First-principles data

Task: estimate the DFT-HSE06 result for Cu substituting for Zr in monoclinic ZrO<sub>2</sub> (charge 0, spin 1/2, about C1 symmetry, nucleus: Zr with 7 O at 2.04 to 2.27 Å, 4.74 Å from the atom with the most spin) (remark: not checked against measurements).
Answer: C<sub>Q</sub>(⁹¹Zr) -38.8 MHz and EFG asymmetry parameter η 0.53

Task: estimate the r2SCAN+rVV10 result for a surface O atom (bonded to H and Ga; accepting an H bond from N; level with the surface's top heavy atom; one of 6 alike) of GaN(10-10), with one OH on each top Ga and one H on each top N.
Answer: length of the O–H bond 0.97 Å, length of the O–Ga bond 1.82 Å and H···A contact length of the accepted hydrogen bond (D = N) 2.26 Å